Al2Ga2Er in I4/mmm by DFT (r2SCAN) (remark: 4f moments left out) → total magnetic moment per atom 0.00 μ_B/atom
TaUO5F in P2_1/c by r2SCAN+rVV10 → total magnetic moment per atom 0.00 μ_B/atom
InAgTe2 in I-42d by DFT (r2SCAN) → total magnetic moment per atom 0.00 μ_B/atom
ThBaSb in I4/mmm by r2SCAN+rVV10 → total magnetic moment per atom 0.00 μ_B/atom
TiGeO4 in P21/c by DFT (r2SCAN) → total magnetic moment per atom 0.00 μ_B/atom
AcCaSi in P6_3/mmc by DFT (r2SCAN) → total magnetic moment per atom 0.00 μ_B/atom
ZnCu2SiS4 in Pnma by DFT (r2SCAN) → total magnetic moment per atom 0.00 μ_B/atom
Cs3Y2Cu3Br12 in P1 by r2SCAN+rVV10 → total magnetic moment per atom 0.00 μ_B/atom